DFT results

CH3C(CH2)CH3* + O* → CH3C(CH2)CH2* + OH* step on the (321) surface of Mo by RPBE//rev-vdW-DF2 -> E_act vs. separately adsorbed reactants 1.42 eV
CH3NCCH2* + O* → CH3NCCH* + OH* step on the (10-11) surface of Ru by rev-vdW-DF2 (remark: this method missed its lab check) -> E_act vs. separately adsorbed reactants 1.51 eV
reaction Rh(EtCp)(CO)2* + O* → Rh(cyclo[C(CHCH3)CHCHCHCH])(CO)2* + OH* on Rh(111) by rev-vdW-DF2 (remark: this method missed its lab check; the barrier may be too low, as DFT didn't follow the whole path) -> E_act vs. separately adsorbed reactants 0.93 eV